Simulation summary

Q: What does HSE06 hybrid DFT give for the (001) surface of anorpiment (diarsenic trisulfide) (top layer S, then As, S, As, S and S, from the bulk band edges)?
A: The electron affinity is 3.38 eV.